When Mn2NbHf [P4/mmm] is calculated with BEEF-vdW, the bulk modulus K is 187 GPa.